compound & space group & system & method & remark & result \\
\hline
hexagonal vanadium tungsten molybdenum sulfide V2WMoS8 & P-6m2, hexagonal & - & PBE+D3(BJ) & - & electronic density of states near the Fermi level (within about 0.4 eV) 0.296 states/eV per atom; spin polarisation near the Fermi level -19.33 %; largest local spin magnetic moment μ_spin 0.608 Bohr magnetons \\
monoclinic titanium vanadium niobium oxide TiV2NbO8 & Pm, monoclinic & +6.75% shear strain between [010] and [100] & r2SCAN & - & electronic density of states near the Fermi level (within about 0.4 eV) 0.238 states/eV per atom; spin polarisation near the Fermi level 75.84 %; largest local spin magnetic moment μ_spin 1.432 Bohr magnetons \\
rhombohedral ruthenium cobalt nickel silicide RuCo2Ni2Si10 & R-3m, rhombohedral & +2% biaxial strain in the (0001) plane, other dimensions held & PBE & - & electronic density of states near the Fermi level (within about 0.4 eV) 0.308 states/eV per atom; total energy per atom referenced to zero strain 12.01 meV per atom; average of the two in-plane principal stresses (tension taken as positive) 6.670 GPa \\
tetragonal hafnium niobium oxide Hf3NbO8 & I-42m, tetragonal & -1.5% uniaxial strain along [001] & PBEsol & doubtful: the average over energy may be far from the value at the Fermi level itself, and can even change the other way & electronic density of states near the Fermi level (within about 0.4 eV) 0.338 states/eV per atom \\
Sc2Ge3Te6 & R3m & +2% biaxial strain in the (0001) plane, other dimensions held & LDA & - & electronic density of states near the Fermi level (within about 0.4 eV) 0.254 states/eV per atom; total energy per atom referenced to zero strain 7.213 meV per atom; average of the two in-plane principal stresses (tension taken as positive) 2.062 GPa \\
monoclinic TiTaAl2 intermetallic & C2/m, monoclinic & +1.5% uniaxial strain along [010] & PBEsol & - & electronic density of states near the Fermi level (within about 0.4 eV) 0.635 states/eV per atom \\
hexagonal tungsten molybdenum nitride WMo2N3 & P-6m2, hexagonal & - & PW91 & - & electronic density of states near the Fermi level (within about 0.4 eV) 0.460 states/eV per atom \\
Co2Si & Pnma & - & r2SCAN & - & electronic density of states near the Fermi level (within about 0.4 eV) 0.618 states/eV per atom; spin polarisation near the Fermi level -31.61 %; largest local spin magnetic moment μ_spin 1.021 Bohr magnetons \\
orthorhombic cobalt tungsten phosphide CoWP & Pnma, orthorhombic & at 3 GPa & LDA & - & electronic density of states near the Fermi level (within about 0.4 eV) 0.602 states/eV per atom \\
trigonal Zr10AlIn6Sn intermetallic & P-31m, trigonal & - & vdW-DF-cx & - & electronic density of states near the Fermi level (within about 0.4 eV) 0.982 states/eV per atom \\
trigonal SiSn & P-3m1, trigonal & - & RPBE & - & electronic density of states near the Fermi level (within about 0.4 eV) 0.149 states/eV per atom \\
tetragonal manganese cadmium selenide Mn5CdSe & P4/mmm, tetragonal & -0.8% biaxial strain in the (001) plane & PBEsol & - & electronic density of states near the Fermi level (within about 0.4 eV) 0.813 states/eV per atom; largest local spin magnetic moment μ_spin 3.136 Bohr magnetons; total energy per atom referenced to zero strain 1.161 meV per atom; average of the two in-plane principal stresses (tension taken as positive) -1.504 GPa \\
hexagonal Co6Ge5SiZr & P6mm, hexagonal & at 5 GPa & PBE & - & electronic density of states near the Fermi level (within about 0.4 eV) 0.703 states/eV per atom \\
Ta2WC3 & C2/m & at 5 GPa & PBEsol & - & electronic density of states near the Fermi level (within about 0.4 eV) 0.355 states/eV per atom \\
orthorhombic cobalt nickel silicide CoNiSi4 & Imma, orthorhombic & - & PBE & - & electronic density of states near the Fermi level (within about 0.4 eV) 0.202 states/eV per atom; energy relative to the ordered R-3m structure -1.690 meV per atom \\
monoclinic C2Ge8SiSn & Cm, monoclinic & +1.6% biaxial strain in the (010) plane, other dimensions held & GFN1-xTB (tight binding) & - & electronic density of states near the Fermi level (within about 0.4 eV) 0.355 states/eV per atom; total energy per atom referenced to zero strain 6.132 meV per atom; average of the two in-plane principal stresses (tension taken as positive) 2.873 GPa \\